Calculated properties

| formula | symmetry | method | magnetic moment [μ_B/atom] |
|---|---|---|---|
| Ca2RhIr2 | Immm | DFT (r2SCAN) | 0.00 |
| Ca6Pd2In | Immm | DFT (r2SCAN) | 0.08 |
| Tl2CuHgCl6 | C2/m | r²SCAN+rVV10 | 0.00 |
| TaVRhPt | Pmmm | DFT (r2SCAN) | 0.00 |